Calculated properties

formula	space group	system	theory	remark	result
Fe3Ge	Pm-3m	Sb-for-Ge substitution, 1 of 8 replaced	r2SCAN	-	lattice constant a 3.688 Å; ⟨d⟩ from the doped site to its 12 NNs 2.658 Å; relative variation of the volume per atom 1.801 %
C54 TiSi2	-	Ca-for-Ti substitution, 1 of 12 replaced	r2SCAN+rVV10	doubtful: it includes the strain energy of another functional's geometry	energy of substitution 3.7 eV